We ran r²SCAN on ZrTiAs (I4/mmm) and found that its magnetic moment per atom is 0.00 μB/atom.

When Ti4NbSn3 (P-31m) is calculated with r²SCAN (remark: the magnetic order is undecided), the magnetic moment per atom is 0.03 μB/atom.

We ran r²SCAN+rVV10 on TaON (C2/m) and found that its magnetic moment per atom is 0.00 μB/atom.

When PoO2 (polonium dioxide) (Fm-3m) is calculated with r²SCAN, the magnetic moment per atom is 0.00 μB/atom.

We ran r²SCAN+rVV10 on AlAsO4 (R32) and found that its magnetic moment per atom is 0.00 μB/atom.

When Tl2Cu3AlSe4 (P4_2/mcm) is calculated with r²SCAN+rVV10, the magnetic moment per atom is 0.00 μB/atom.

We ran r²SCAN+rVV10 on half-Heusler LuNiSb (F-43m) and found that its magnetic moment per atom is 0.00 μB/atom.

We ran r²SCAN+rVV10 on Na2CoIrS4 (R-3m) and found that its magnetic moment per atom is 0.00 μB/atom.

When SrCd2Br6 (Pbcn) is calculated with rev-vdW-DF2, the magnetic moment per atom is 0.00 μB/atom.

We ran r²SCAN+rVV10 on PbV2O6 (lead metavanadate) (C2/m) and found that its magnetic moment per atom is 0.00 μB/atom.

We ran r²SCAN on YbPtAl (Pnma) and found that its magnetic moment per atom is 0.00 μB/atom.

We ran r²SCAN+rVV10 on Ruddlesden–Popper LiYTiO4 (P-42_1m) and found that its magnetic moment per atom is 0.00 μB/atom.

We ran r²SCAN on NaRu6P4 (P-6m2) and found that its magnetic moment per atom is 0.00 μB/atom.

We ran GGA-PBEsol on Ru2CrGe (Fm-3m) and found that its magnetic moment per atom is 0.00 μB/atom.

When CaNd8S9F8 (I4/mmm) is calculated with r²SCAN (remark: 4f moments left out), the magnetic moment per atom is 0.00 μB/atom.

When In2Bi (P6_3/mmc) is calculated with r²SCAN+rVV10, the magnetic moment per atom is 0.00 μB/atom.

We ran r²SCAN on delta′-Ti2N (I41/amd) and found that its magnetic moment per atom is 0.00 μB/atom.

When KSn2F5 (potassium pentafluorodistannate(II)) (P3) is calculated with r²SCAN, the magnetic moment per atom is 0.00 μB/atom.

When kyawthuite (bismuth antimonate) is calculated with optB86b-vdW, the magnetic moment per atom is 0.00 μB/atom.

We ran r²SCAN+rVV10 on Ba11Te3S6F4 (R-3m) and found that its magnetic moment per atom is 0.00 μB/atom.

When MgPtP (Pnma) is calculated with GGA-PBEsol, the magnetic moment per atom is 0.00 μB/atom.

We ran r²SCAN+rVV10 on BiScO4 (P2/c) and found that its magnetic moment per atom is 0.00 μB/atom.

When LiHf(CN2)N (R-3m) is calculated with r²SCAN, the magnetic moment per atom is 0.00 μB/atom.

When Ir3Zn (P63/mmc) is calculated with r²SCAN, the magnetic moment per atom is 0.00 μB/atom.

When DyNiIn (P-62m) is calculated with r²SCAN (remark: 4f moments left out), the magnetic moment per atom is 0.00 μB/atom.

When TiCoGa4Ge (P4/mmm) is calculated with BEEF-vdW, the magnetic moment per atom is 0.00 μB/atom.

When ZnO (R3m) is calculated with HSE, the magnetic moment per atom is 0.00 μB/atom. Experiment gives ZnO (P63mc) a saturation moment per atom of 0.0045 μB (298 K, defect-induced magnetism, 480 nm thick film, maximum versus thickness; bulk is diamagnetic, SQUID magnetometry).

We ran r²SCAN on MgBH2F2(BF4) (P1) and found that its magnetic moment per atom is 0.00 μB/atom.

When YNbN2 (P6_3/mmc) is calculated with GGA-PBE, the magnetic moment per atom is 0.00 μB/atom.

When RhCuAs (P4/nmm) is calculated with r²SCAN, the magnetic moment per atom is 0.00 μB/atom.

We ran r²SCAN on YIrGa (Pnma) and found that its magnetic moment per atom is 0.00 μB/atom.

We ran GGA-PBE on YZrTe (P4/nmm) and found that its magnetic moment per atom is 0.00 μB/atom.